Calculations on Tl3BiTe in P2_1/m with r2SCAN+rVV10 yield an interband ε2 (3 eV) of 21 and an interband ε2 (5 eV) of 4.6.
Calculations on CaAgZn11 in C2/m with DFT-r2SCAN yield an interband ε2 (3 eV) of 11 and an interband ε2 (5 eV) of 3.5.
With DFT-r2SCAN, we obtain for Mg5TiPt6 in Immm an interband ε2 (0.5 eV) of 44, an interband ε2 (0.75 eV) of 48, an interband ε2 (1 eV) of 44, an interband ε2 (1.25 eV) of 39, an interband ε2 (1.5 eV) of 33 and an interband ε2 (2 eV) of 22.
With DFT-r2SCAN, we obtain for Sc4P3 in R-3m an interband ε2 (0.5 eV) of 19, an interband ε2 (0.75 eV) of 27, an interband ε2 (1 eV) of 30, an interband ε2 (1.25 eV) of 21, an interband ε2 (1.5 eV) of 17 and an interband ε2 (2 eV) of 6.3.
Calculations on NdIr2Ge2 in P4/nmm with DFT-r2SCAN yield an interband ε2 (0.5 eV) of 40, an interband ε2 (0.75 eV) of 30, an interband ε2 (1 eV) of 40, an interband ε2 (1.25 eV) of 26, an interband ε2 (1.5 eV) of 25 and an interband ε2 (2 eV) of 17.
Calculations on TiTa5C6 in C2/m with DFT-r2SCAN yield an interband ε2 (3 eV) of 6.9 and an interband ε2 (5 eV) of 12.
With DFT-r2SCAN, we obtain for CaRh3GeSi in P-6m2 an interband ε2 (3 eV) of 7.6 and an interband ε2 (5 eV) of 6.5.
With DFT-r2SCAN, we obtain for Sc4Rh2CuZn in R-3m an interband ε2 (3 eV) of 8.8 and an interband ε2 (5 eV) of 11.
With DFT-r2SCAN, we obtain for HoRh2Ge2 in I4/mmm an interband ε2 (3 eV) of 9.5 and an interband ε2 (5 eV) of 8.0.
With DFT-r2SCAN, we obtain for HfNi5 in P6/mmm an interband ε2 (0.5 eV) of 101, an interband ε2 (0.75 eV) of 74, an interband ε2 (1 eV) of 47, an interband ε2 (1.25 eV) of 42, an interband ε2 (1.5 eV) of 34 and an interband ε2 (2 eV) of 23.
With DFT-r2SCAN, we obtain for CrPt2Au in P4/mmm an interband ε2 (3 eV) of 15 and an interband ε2 (5 eV) of 6.9.
With r2SCAN+rVV10, we obtain for Ba2HfAs3 in Cmcm an interband ε2 (0.5 eV) of 1.4, an interband ε2 (0.75 eV) of 0.56, an interband ε2 (1 eV) of 1.3, an interband ε2 (1.25 eV) of 5.9, an interband ε2 (1.5 eV) of 4.6 and an interband ε2 (2 eV) of 6.5.